Calculated properties

r²SCAN on r²SCAN+rVV10 geometries run on Ta2O5 (amorphous, 4.7 surface OH per nm²), adsorbed product of the step O-H* + O-AlMeCl* → (O)2AlCl* + CH4 (earlier: AlMe2Cl monomer binds at O-H and loses Me as CH4), surface coverage 0.79 nm⁻² (remark: one small patch, and a learned potential made the glass; the surface is metastable, as it has a lower form; the product may have lower forms) finished: E_vac(with adsorbate) − E_vac(without adsorbate) = 0.63 eV
DFT-r2SCAN run on amorphous indium-zinc oxide (1:2 In:Zn), O atom (bonded to 1 In and 3 Zn at 1.99 to 2.17 Å), defect-free quenched configuration #7 (remark: such values missed their lab check; a learned potential made the glass; the sign means little, as η is near 1) finished: C_Q(¹⁷O) = -3.16 MHz, asymmetry parameter of the nuclear quadrupole interaction = 0.90
LAK on r²SCAN geometries run on amorphous In-Ga-Zn-O (In:Ga:Zn = 1:3:2), Zn atom (bonded to 5 O; 3.74 Å from the defect) at interstitial H (charge -1; as a hydroxyl; nearest metals Ga at 2.5 Å, Zn at 2.5 Å, Zn at 2.6 Å, Ga at 2.7 Å and In at 2.9 Å) (remark: such values missed their lab check; a learned potential made the glass; metals trap two of the electrons, and in HSE06 such forms are almost never as stable as charge +1; includes a lasting rearrangement of the glass) finished: ⁶⁷Zn quadrupole coupling C_Q (eQV_zz/h) = -23.8 MHz
rev-vdW-DF2 run on CH2CNH adsorbed on Ni/Si-terminated NiSi(010) (axes b < a < c) finished: N-H bond length of the adsorbed species = 1.02 Å
DFT (LDA) run on (B, La) co-doped layered hexagonal AlN with 4.17% B and 4.17% La on the cation sites, layers held flat, stress-free, Al44B2La2N48 SQS supercell, one configuration (remark: not checked against measurements) finished: ΔE relative to wurtzite = 267.0 meV per formula unit
rev-vdW-DF2 run on otherwise hydrogen-saturated 2×1 germanium (001) surface, band of the rock of GeH3 bonded to Ge (2 modes per cell) at the reacting site before the step GeH3* → GeH* + H2(g) (at the two atoms of one dimer (Ge-GeH3 and Ge-H)), in-plane cell area of 2.6 nm² (remark: not checked against measurements) finished: IR intensity per cell with the field normal to the surface = 0.7 km/mol
DFT-HSE06 run on YAG (Al5Y3O12), chromium-for-aluminum substitution, lattice site of multiplicity 16 and Wyckoff letter a, bonded to 6 O, bond lengths averaging 1.92 Å (remark: the carriers may be the host's own; a charge may not be stable; this method missed its lab check) finished: lowest value of q among the stable charge states = -1 e
PBE0-D3(BJ)/SMD//B3LYP-D4 run on the aqueous cleavage of the Si-Ge bond of Si(GeH3)(OH)2-GeH3 (a cluster model of SiGe) by HF, 2 further explicit waters, etchant at 1 mol/L, associative path (remark: this method missed its lab check; ωB97M-V's barriers for Ge and SiGe are far above those from measured etch rates) finished: activation free energy at 25 °C (largest rise from the reactants or any earlier minimum) = 68.0 kJ/mol, log10 of the pseudo-first-order Eyring rate constant per bond in s⁻¹ at 25 °C and 1 mol/L etchant = 0.9
transition-state theory on HSE06-D3(BJ)//r²SCAN+rVV10 with a CCSD(T) cluster correction run on (0001) face of beta-Si3N4 bearing 6.0 chlorine atoms and 6.0 NH groups per square nanometer, etch step (*N)2(*NH)SiCl + HF(g) → (*N)(*NH)SiClF + *NH (HF breaking the Si-N back bond (to *N)), simulation cell of 1.50 nm² (remark: r2SCAN+rVV10 missed its lab check on barriers; a higher saddle may lie on the way) finished: decadic logarithm of the barrier-crossing frequency per vacant site in s⁻¹ from the gas at 1 Torr and 25 °C = -28.4, decadic logarithm of the barrier-crossing frequency per vacant site in s⁻¹ from the gas at 1 Torr and 250 °C = -15.3, decadic logarithm of the barrier-crossing frequency per vacant site in s⁻¹ from the gas at 1 Torr and 600 °C = -8.2, log base 10 of the per-second reaction rate constant of the adsorbed species at 25 °C = -21.9
ωB97M-V/C-PCM//B3LYP-D4 run on aqueous oxidation of the Si-Si bond of SiF3-SiH2CH3 (a cluster model of carbon-doped silicon) by peracetic acid, 3 additional explicit water molecules, 1 M etchant, stepwise oxidation (remark: this method missed its lab check; the change with temperature is unreliable) finished: log10 of the pseudo-first-order Eyring rate constant per bond in s⁻¹ at 80 °C and 1 mol/L etchant = 1.3
DFT-HSE06 run on a Ge dangling bond (backed by three Ge) near the interface of SiO2 on Ge(001), 0.7 Å into the Ge from interface 1 (remark: one site in one model; this method failed its lab check on Si and SiC) finished: effective U for charge state 0 = 0.38 eV
DFT-r2SCAN run on amorphous In-Ga-Zn-O (In:Ga:Zn = 2:3:1), O atom (bonded to 2 Ga and 2 Zn; 2.68 Å from the defect) at an O vacancy (charge 0; the missing O was bonded to 1 In and 2 Ga; nearest metals Ga at 1.6 Å, In at 1.7 Å, Ga at 2.2 Å, Zn at 2.9 Å and In at 3.1 Å) (remark: not checked against measurements; a learned potential made the glass; with the core hole its sign may differ) finished: initial-state O 1s binding energy relative to the average for oxygen in the defect-free film = 0.16 eV, defect-induced initial-state shift in the O 1s binding energy of the same atom = -0.15 eV